## vacancy-ordered double perovskite rubidium hexabromoplatinate
r2SCAN+rVV10 results
volume: 30.7 Å³/atom

## monoclinic I4RaSr (P21)
HSEsol results
energy above competing phases: 29 meV/atom

## tetragonal B2Mn5P (I4/mcm)
r2SCAN results
formation energy: -0.43 eV/atom

## cubic BiRhTe (P213)
HSE06 results
theoretical least direct gap: 0.64 eV

## Cs2KLuF6 (Fm-3m)
HSE06 results
theoretical band gap: 8.37 eV

## hexagonal Be2LiU6 (P6/mmm)
r2SCAN results
theoretical band gap: 0.00 eV

## rhombohedral NaBiTi2O6 (sodium bismuth titanate) (R3)
r2SCAN+rVV10 results
net magnetic moment: 0.00 μB/atom

## monoclinic potassium hydroxide (P21)
PBE results
density: 2.14 g/cm³
energy above competing phases: -164 meV/atom
cohesive energy: 3.41 eV/atom
experiment: KOH (P21/m): density 2.1 g/cm³ (specific gravity), cohesive energy 3.3885 eV per atom (enthalpy of atomisation at 298.15 K)

## orthorhombic AuCuTb2Zn2 (Pmc21)
PBE results
density: 9.81 g/cm³
energy above competing phases: 13 meV/atom
states at Fermi level: 0.63 per eV per atom

## tetragonal Ba2I2O2Pd (I4/mmm)
r2SCAN+rVV10 results
formation energy: -1.92 eV/atom

## orthorhombic LiNaO2Pd (Imm2)
r2SCAN+rVV10 results
formation energy: -1.32 eV/atom

## cubic BeRu2W (Fm-3m)
r2SCAN results
formation energy: -0.24 eV/atom

## orthorhombic Ba4NiO8Sb (Cmmm)
r2SCAN+U results
formation energy: -2.45 eV/atom

## orthorhombic AsClO4Th (Cmcm)
r2SCAN results
density: 5.54 g/cm³
energy above competing phases: 9 meV/atom
cohesive energy: 5.59 eV/atom

## trigonal MnSb2YbZn (P3m1)
r2SCAN results
density: 7.05 g/cm³
cohesive energy: 2.94 eV/atom
states at Fermi level: 0.121 per eV per atom

## CsPtF4 (P4/mmm)
r2SCAN results
net magnetic moment: 0.00 μB/atom

## tetragonal Nb5S2 (I4/mmm), non-spin-polarized
r2SCAN+rVV10 results
density: 7.32 g/cm³
cohesive energy: 6.39 eV/atom
states at Fermi level: 0.68 per eV per atom

## hexagonal GdPt2Sn (P63/mmc)
r2SCAN results
bulk modulus: 137 GPa

## monoclinic Ge2MgMnO6 (C2/c)
r2SCAN+U results
volume: 11.4 Å³/atom

## cubic BiCl6NaRb2 (Fm-3m)
HSEsol results
formation energy: -1.67 eV/atom

## orthorhombic Be2CoO3 (Cmc21)
r2SCAN results
density: 4.22 g/cm³
energy above competing phases: 63 meV/atom
cohesive energy: 5.79 eV/atom

## rhombohedral LiBeF3 (lithium trifluoroberyllate) (R-3c)
PBE0 results
theoretical band gap: 11.17 eV

## tetragonal AgLiS (P42/ncm)
PBEsol results
formation energy: -0.70 eV/atom

## trigonal BaMg2Sb2 (P-3m1)
PBE results
theoretical least direct gap: 1.47 eV

## tetragonal Fe4Ge4ThY (P4/mmm)
PBEsol results
shear modulus: 73 GPa
Young's modulus: 189 GPa

## cubic INaO6Ra2 (Fm-3m)
r2SCAN results
net magnetic moment: 0.00 μB/atom

## tetragonal Au2CrNb2 (I4/mmm)
r2SCAN results
shear modulus: 46 GPa
Young's modulus: 128 GPa

## RbOH (R3m)
r2SCAN+rVV10 results
theoretical least direct gap: 3.95 eV

## monoclinic F8GeNi2 (C2/m)
r2SCAN+rVV10 results
formation energy: -2.32 eV/atom

## rhombohedral LaLuO6Y2 (R3)
HSE06 results
formation energy: -3.61 eV/atom

## orthorhombic BaLaNbO6V (Pccm)
r2SCAN results
net magnetic moment: 0.00 μB/atom

## hexagonal Ba3S7SiSn (P63)
r2SCAN results
density: 3.58 g/cm³
energy above competing phases: 73 meV/atom
cohesive energy: 4.48 eV/atom